We ran r2SCAN on PtPdCu2 [Fm-3m] and found that its formation energy is -0.14 eV/atom.
We ran r2SCAN on Ir_Co (site 3 of 3) in Fe6Co5Pd [P-3m1] (1 in every 15 substituted) and found that its substitution energy is 0.12 eV.
We ran r2SCAN+SOC on V_Rb^0 in RbPd2F5 [Imma] (simulation box of 32 atoms) and found that its density of states within about 0.4 eV of the Fermi level is 0.498 states/eV per atom.
When Te_i^0 in Cd6SSe2Te3 [Pmm2] (24-atom supercell, elemental reference states) is calculated with HSE06, the formation energy is 1.59 eV.
When V_Ge^0 in BeAcGeH [P3m1] (36-atom supercell, elemental reference states) is calculated with HSE06 (remark: doubtful: it includes the strain energy of another functional's geometry), the formation energy is 3.87 eV.
When a 2D sheet of LiCrBr4 [P2/m] (2 layers thick) is calculated with LDA+U, the hole mass (harmonic mean over directions) is 0.823 m_e and the largest spin moment on one atom is 3.204 μB.
When the (110) surface of Cr3CAs [Cmcm] (11.2 Å film) is calculated with r2SCAN (remark: not the ground state; doubtful), the density of states within about 0.2 eV of the Fermi level is 0.495 states/eV per atom, the spin polarisation near the Fermi level is 12.86 % and the largest spin moment on one atom is 3.050 μB.
We ran PBEsol on a (010) slab of TlGaO2 [Ima2] (film 8.0 angstroms in thickness) and found that its computed band gap is 1.87 eV.
When Zr_Bi in Cs2LiBiCl6 [Fm-3m] (1 in every 4 substituted) is calculated with r2SCAN, the lattice constant a is 10.53 Å, the mean distance from the doped site to its 6 nearest neighbours is 2.563 Å and the change in volume per atom is -1.603 %.
We ran HSE06 on a (110) slab of Pt4PdNi5 [P4/mmm] (film 7.6 angstroms in thickness) (remark: doubtful: the run may have ended in a false, metastable or unconverged electronic or spin state) and found that its density of states within about 0.2 eV of the Fermi level is 0.298 states/eV per atom, its spin polarisation near the Fermi level is -42.51 % and its largest spin moment on one atom is 1.439 μB.
We ran LDA on a (101) slab of W3RuIr2 [P4/mmm] (film 10.7 angstroms in thickness) (remark: doubtful: it includes the strain energy of another functional's geometry) and found that its surface energy is 3.90 J/m2.
When a (010) slab of V2Pt3Pd [Cmmm] (film 11.4 angstroms in thickness) is calculated with HSE06 (remark: doubtful), the work function is 4.87 eV.